Calculated properties

[r2SCAN-D4/SMD//B3LYP-D4] reaction HBr + Se(GeH3)(GeH2OH) → SeH(GeH3) + GeH2Br(OH) in aqueous solution, 1 M undissociated species in pure water, implicit solvent only (remark: checked against only a few measurements): Gibbs energy of reaction at 25 °C = -29.7 kJ/mol
[ωB97M-V/SMD//B3LYP-D4] reaction HF + Si(SiH3)3(NHSiH3) → SiF(SiH3)3 + SiH3(NH2) in aqueous solution, 1 M undissociated species in pure water, implicit solvent only (remark: checked against only a few measurements; the continuum hydrates HF too weakly): Gibbs energy of reaction at 25 °C = -58.1 kJ/mol, electronic energy of reaction = -49.9 kJ/mol
[LC-ωPBE-D3(BJ)/SMD//B3LYP-D4] reaction H2O + Si(OH)3(SiH2PH2) → Si(OH)4 + SiH3(PH2) in aqueous solution, 1 M undissociated species in pure water, implicit solvent only (remark: checked against only a few measurements): Gibbs energy of reaction at 25 °C = -112.9 kJ/mol
[DLPNO-CCSD(T)/CBS//B3LYP-D4 plus ωB97M-V/SMD solvation] SiF3(OHf(OH)3) → SiF3(OP(O)(OH)2) step in water (H3PO4 consumed, Hf(OH)4 produced), 1 M undissociated species in pure water, implicit solvent only (remark: checked against only a few measurements): Gibbs energy of reaction at 25 °C = 52.2 kJ/mol
[PBE0-D3(BJ)/SMD//B3LYP-D4] reaction HBr + AlCl2(SbH2)(H2O) → AlBrCl2(H2O) + SbH3 in aqueous solution, 1 M undissociated species in pure water, implicit solvent only (remark: checked against only a few measurements): Gibbs energy of reaction at 25 °C = -99.5 kJ/mol
[ωB97M-V/C-PCM//B3LYP-D4] aqueous reaction H4F2N2Si2 (SMILES F[Si]1(F)N[SiH2]N1) + H3PO4 → SiF2(NHSiH2NH2)(OP(O)(OH)2), 1 M undissociated species in pure water, implicit solvent only (remark: checked against only a few measurements): Gibbs energy of reaction at 25 °C = -105.8 kJ/mol
[ωB97M-V/C-PCM//B3LYP-D4] reaction of Si(NH2)3(OSi(OH)3) with H2O in water to form Si(OH)(NH2)3 and Si(OH)4, 1 M undissociated species in pure water, implicit solvent only (remark: checked against only a few measurements): Gibbs energy of reaction at 25 °C = 5.4 kJ/mol
[ωB97M-V/SMD//B3LYP-D4] reaction SiHF3 + NH2OH → SiF3(ONH2) + H2 in aqueous solution, 1 M undissociated species in pure water, implicit solvent only (remark: checked against only a few measurements): Gibbs energy of reaction at 25 °C = -66.9 kJ/mol, electronic energy of reaction = -65.8 kJ/mol